Calculated properties

Ag2 Ge1 S2 Se1 (Cmc2_1), (100) surface plane, film 17.7 angstroms in thickness; hybrid DFT (HSE06); calculated minimum direct band gap 1.804 eV
lanthanum orthoniobate (I4_1/a), niobium-site hafnium (HfNb), site fraction 1/8; DFT (PBEsol); total spin magnetic moment of the cell 0.990 μB; highest spin magnetic moment among all atomic sites 0.096 μB
S2 Se2 Y3 (C2/m), (001) surface plane, film 13.6 angstroms in thickness; BEEF-vdW (remark: doubtful: it includes the strain energy of another functional's geometry); surface energy per unit area 0.51 J/m2
Nb3 Rh1 (Fm-3m), (110) surface plane, film 9.0 angstroms in thickness; DFT (LDA) (remark: doubtful: it includes the strain energy of another functional's geometry); surface energy per unit area 2.56 J/m2
Ni3 Rh1 (Pm-3m); PBEsol+SOC; calculated electronic band gap 0.00 eV
C1 Hf1 N1 Ti1 (P4mm), titanium-site zirconium (ZrTi) (next to 5 C and 1 N), site fraction 1/12; HISS; electronic DOS in a window of about ±0.4 eV centered on the Fermi energy 0.209 states/eV per atom
Co1 Na4 O4 (P-1); hybrid DFT (HSE06) (remark: not the ground state); unit cell dimension a 5.679 Å; lattice parameter b 5.684 Å; cell length c 8.628 Å
Nb5In2 (C2/m), (100) surface, 14.9 Å film; DFT (PBEsol); calculated electronic band gap 0.00 eV